[DFT-r2SCAN] LiMgCuSn (F-43m), on the lattice of LiMgPtSn: average distance from each atom to its closest neighbor = 2.788 Å, mean bond length between the Cu site and its 8 nearest neighbours = 2.788 Å
[DFT-r2SCAN] SrBi2Ga2O7 (R32), on the lattice of SrBi2Al2O7: average distance from each atom to its closest neighbor = 1.926 Å, mean bond length between the Ga site and its 4 nearest neighbours = 1.829 Å
[DFT-HSE06] B2NAs (P-4m2), +1.6% uniaxial strain along [001], other dimensions held: average distance from each atom to its closest neighbor = 1.781 Å, shortest N–neighbor distance in the first coordination shell = 1.713 Å, longest N bond length in the first coordination shell = 1.713 Å
[DFT-PBEsol] ordered Co2Si0.5Ge0.5 (No. 74), in the Pd4SiGe lattice: average distance from each atom to its closest neighbor = 2.492 Å, mean first-shell distance at the Co site = 2.589 Å
[DFT-r2SCAN] Y2Pt3Si (No. 166), in the Y2Rh3Si lattice: average distance from each atom to its closest neighbor = 2.640 Å, mean bond length between the Pt site and its 12 nearest neighbours = 2.871 Å
[DFT-r2SCAN] CsK2I3 (No. 164), in the RbK2I3 lattice: average distance from each atom to its closest neighbor = 3.556 Å, mean bond length between the Cs site and its 6 nearest neighbours = 3.782 Å
[DFT-PBEsol] AgPt2Si (C2/m), on the lattice of RhPt2Si: average distance from each atom to its closest neighbor = 2.393 Å, mean bond length between the Ag site and its 2 nearest neighbours = 2.524 Å
[DFT-r2SCAN] MgCu2SnSe4 (I-4), +4.5% shear strain between [110] and [001]: average distance from each atom to its closest neighbor = 2.454 Å, shortest Cu–neighbor distance in the first coordination shell = 2.408 Å, longest Cu bond length in the first coordination shell = 2.438 Å
[DFT-HSE06] CuSc4AlTe8 (No. 111), in the CuIn4AlTe8 lattice: average distance from each atom to its closest neighbor = 2.660 Å, mean bond length between the Sc site and its 4 nearest neighbours = 2.786 Å
[DFT-HSE06] CdSe (No. 136), +1.2% [110]/[001] shear strain: average distance from each atom to its closest neighbor = 2.634 Å, shortest Se–neighbor distance in the first coordination shell = 2.633 Å, longest Se bond length in the first coordination shell = 2.695 Å
[DFT-r2SCAN] YCuSn (No. 186), in the ZrCuSn lattice: average distance from each atom to its closest neighbor = 2.703 Å, mean bond length between the Y site and its 14 nearest neighbours = 3.091 Å
[DFT-r2SCAN] Ta2V3Cr (No. 166), in the Zr2V3Cr lattice: average distance from each atom to its closest neighbor = 2.621 Å, mean bond length between the Ta site and its 16 nearest neighbours = 3.060 Å
[DFT-r2SCAN] Sc6SiGeC2 (No. 225), +1.6% biaxial strain parallel to (001), zero out-of-plane strain: average distance from each atom to its closest neighbor = 2.415 Å, shortest Si–neighbor distance in the first coordination shell = 3.154 Å, longest Si bond length in the first coordination shell = 3.179 Å
[DFT-r2SCAN] ScZrNi2 (No. 225), in the ScZrRu2 lattice: average distance from each atom to its closest neighbor = 2.794 Å, mean bond length between the Ni site and its 8 nearest neighbours = 2.794 Å
[DFT-r2SCAN] ordered MgS0.5Se0.5 (No. 115), uniaxial ε_[001] = +2.4%, ε_⊥ = 0: average distance from each atom to its closest neighbor = 2.509 Å, shortest S–neighbor distance in the first coordination shell = 2.487 Å, longest S bond length in the first coordination shell = 2.487 Å
[DFT-r2SCAN] Sn2Si3C3 (No. 6), +1% biaxial strain parallel to (100), zero out-of-plane strain: average distance from each atom to its closest neighbor = 1.974 Å, shortest Sn–neighbor distance in the first coordination shell = 2.356 Å, longest Sn bond length in the first coordination shell = 3.409 Å
[DFT-r2SCAN] thortveitite (Sc2Si2O7), +2.4% biaxial strain parallel to (001), zero out-of-plane strain: average distance from each atom to its closest neighbor = 1.727 Å, shortest O–neighbor distance in the first coordination shell = 1.624 Å, longest O bond length in the first coordination shell = 1.645 Å
[DFT-r2SCAN] HfNbV2C4 (P2/m), on the lattice of HfNbTi2C4: average distance from each atom to its closest neighbor = 2.194 Å, mean bond length between the V site and its 6 nearest neighbours = 2.177 Å
[DFT-r2SCAN] Ba4SeS2Te (No. 47), uniaxial ε_[001] = +1.5%, ε_⊥ = 0: average distance from each atom to its closest neighbor = 3.305 Å, shortest S–neighbor distance in the first coordination shell = 3.321 Å, longest S bond length in the first coordination shell = 3.381 Å
[DFT-r2SCAN] ordered Sn0.25Si0.75O2 (No. 47), in the GeSi3O8 lattice: average distance from each atom to its closest neighbor = 1.753 Å, mean bond length between the Sn site and its 6 nearest neighbours = 1.923 Å
[r²SCAN+D3(BJ)] HfSn2S6 (No. 164), in the HfSn2Se6 lattice: average distance from each atom to its closest neighbor = 2.603 Å, mean bond length between the S site and its 3 nearest neighbours = 2.603 Å
[DFT-HSE06] Cu2Ga2SeTe3 (No. 5), -3.6% biaxial strain parallel to (001), zero out-of-plane strain: average distance from each atom to its closest neighbor = 2.441 Å, shortest Te–neighbor distance in the first coordination shell = 2.517 Å, longest Te bond length in the first coordination shell = 2.596 Å
[rVV10] NbPt2Se4Te2 (No. 12), in the VPt2Se4Te2 lattice: average distance from each atom to its closest neighbor = 2.641 Å, mean bond length between the Nb site and its 6 nearest neighbours = 2.681 Å
[DFT-PBEsol] TlGeGaF6 (No. 143), in the TlSnGaF6 lattice: average distance from each atom to its closest neighbor = 2.014 Å, mean bond length between the Ge site and its 3 nearest neighbours = 2.070 Å